DFT results

[optB86b-vdW] AuLaSb2 (P4/nmm): elastic constant C11 = 114 GPa, elastic constant C12 = 51.2 GPa, elastic constant C13 = 55.8 GPa, elastic constant C33 = 87.4 GPa, elastic constant C66 = 44.2 GPa
[MS2] Cs (Im-3m) (remark: from a calculation that gave no moduli): elastic constant C11 = 2.2 GPa, elastic constant C12 = 1.8 GPa, elastic constant C13 = 1.8 GPa, elastic constant C33 = 2.2 GPa; vs lab value: C11 2.47 GPa (bcc), C12 2.06 GPa (cubic, single crystal, 78 K)